| formula | symmetry | case | method | remark | defect formation energy [eV] |
|---|---|---|---|---|---|
| HfZrSnN | P-6m2 | neutral Sn-on-Zr antisite, 32-atom cell, from the pure elements | SevenNet-0 (machine-learned potential) | - | 2.49 |
| rhombohedral InAlAsSb | R3m | neutral In-site vacancy (next to 1 As and 3 Sb), supercell size: 32 atoms, reference: pure elements | SevenNet-0 (machine-learned potential) | - | 0.68 |
| trigonal VPt4SSe9 | P3m1 | neutral Pt-site vacancy (site 3 of 4), supercell size: 45 atoms, reference: pure elements | rMS-RPBEl | doubtful: it includes the strain energy of another functional's geometry | 3.02 |
| GaAlPAs | Pmm2 | neutral Ga-on-As antisite, 32-atom cell, from the pure elements | LDA | doubtful: it includes the strain energy of another functional's geometry | 2.67 |
| trigonal Sc3Zr3MnAs2 | P31m | neutral Mn-on-Sc antisite defect, supercell size: 27 atoms, reference: pure elements | PBEsol | - | 1.90 |
| ScMnF5 | C2/c | neutral Cu interstitial, 28-atom cell, from the pure elements | LDA | doubtful: it includes the strain energy of another functional's geometry | 2.60 |
| orthorhombic In7GaP8 | Fmm2 | neutral P-on-In antisite defect (site 2 of 3), supercell size: 32 atoms, reference: pure elements | AM05 | doubtful: it includes the strain energy of another functional's geometry | 2.25 |
| monoclinic Nb2WS5Se | Cm | neutral W-site vacancy, supercell size: 36 atoms, reference: pure elements | mBEEF | doubtful: it includes the strain energy of another functional's geometry | 5.17 |
| HfRh3B | Pm-3m | neutral Hf vacancy, 35-atom cell, from the pure elements | PBEsol | - | 4.89 |
| monoclinic BeZn6S4Te3 | Cm | neutral Zn-site vacancy (site 2 of 6), supercell size: 28 atoms, reference: pure elements | PBEsol | - | 2.20 |
| Ti2Pd2Ni2InAl | P-4m2 | neutral Ti vacancy (8-fold site), 32-atom cell, from the pure elements | PBEsol | - | 2.23 |
| orthorhombic In3Ga4AlAs8 | Amm2 | neutral In-site vacancy (site 2 of 3), supercell size: 32 atoms, reference: pure elements | PET-OMat-S (machine-learned potential) | - | 2.85 |
| hexagonal Hf4GaAsN2 | P-6m2 | neutral Hf self-interstitial, supercell size: 32 atoms, reference: pure elements | LDA | doubtful: it includes the strain energy of another functional's geometry | 1.33 |
| Ca8PdAu5 | I-4 | neutral Ca interstitial, 28-atom cell, from the pure elements | r2SCAN+rVV10 | doubtful: it includes the strain energy of another functional's geometry | 1.08 |
| tetragonal Co3CuAl2 | P4mm | neutral Cu-site vacancy, supercell size: 24 atoms, reference: pure elements | AM05 | doubtful: it includes the strain energy of another functional's geometry | 1.26 |
| tetragonal MgZr3Ti2 | P4/mmm | neutral Mg-site vacancy, supercell size: 24 atoms, reference: pure elements | r2SCAN | - | 1.88 |
| La3Rh7Au2 | C2/m | neutral La-on-Rh antisite (6-fold site), 36-atom cell, from the pure elements | PBEsol | - | 1.25 |
| hexagonal Rh3Zn | P6_3/mmc | neutral interstitial C atom, Rh-rich limit, 24-atom supercell | MACE-MPA-0 (machine-learned potential) | - | 0.27 |
| hexagonal Mg14MnBi | P-6m2 | neutral Mn-on-Mg antisite defect (next to 1 Bi, 10 Mg and 1 Mn), supercell size: 32 atoms, reference: pure elements | r2SCAN | - | 0.28 |
| monoclinic Hf2Se3Te | P2/m | neutral Se-site vacancy (site 3 of 3), supercell size: 24 atoms, reference: pure elements | PBEsol | doubtful: it includes the strain energy of another functional's geometry | 3.79 |
| Zn8S5Te3 | Cm | neutral Te vacancy (site 2 of 3), 32-atom cell, from the pure elements | MS-B86bl | doubtful: it includes the strain energy of another functional's geometry | 2.47 |
| Nb3Fe7CoAl | P3m1 | neutral Nb vacancy (next to 3 Al, 3 Co, 9 Fe and 1 Nb), 36-atom cell, from the pure elements | MS-B86bl | not the ground state; doubtful: it includes the strain energy of another functional's geometry | 3.39 |
| orthorhombic AuCu | Pmma | neutral Au-site vacancy, Cu-rich limit, 32-atom supercell | r2SCAN+rVV10 | doubtful: it includes the strain energy of another functional's geometry | 1.32 |
| rhombohedral Mg4Pd3 | R-3 | neutral Pd-on-Mg antisite defect (next to 7 Mg and 7 Pd), Mg-rich limit, 28-atom supercell | LDA | doubtful: it includes the strain energy of another functional's geometry | 2.01 |
| tetragonal YFeIn5 | P4/mmm | neutral interstitial B atom, supercell size: 28 atoms, reference: pure elements | HSE06 | doubtful: it includes the strain energy of another functional's geometry | 2.17 |
| Ti3N | P6322 | neutral Ar interstitial, 24-atom cell, N-rich | PBEsol | - | 5.89 |
| tetragonal V14MoIr | P4/mmm | neutral vanadium-site vacancy (site 3 of 5), supercell size: 32 atoms, reference: pure elements | HSE06 | doubtful: it includes the strain energy of another functional's geometry | 2.16 |
| monoclinic CdZnGeO4 | Cm | neutral O-site vacancy (site 1 of 8), supercell size: 28 atoms, reference: pure elements | vdW-DF-C09 | doubtful: it includes the strain energy of another functional's geometry | 4.25 |
| spinel cadmium indium selenide | - | neutral Cd-on-In antisite defect, supercell size: 28 atoms, reference: pure elements | PET-OMat-S (machine-learned potential) | - | 0.69 |
| AuCuSn2 | P1 | neutral Cu interstitial, 24-atom cell, from the pure elements | HSE06 | doubtful: it includes the strain energy of another functional's geometry | 0.09 |
| orthorhombic Rb2PdSe2 | Immm | neutral Pd self-interstitial, supercell size: 35 atoms, reference: pure elements | rev-vdW-DF2 | doubtful: it includes the strain energy of another functional's geometry | 1.47 |
| cubic CuSbF6 (cuprous hexafluoroantimonate) | Fm-3m | neutral F-site vacancy, supercell size: 32 atoms, reference: pure elements | SevenNet-l3i5 (machine-learned potential) | - | 2.59 |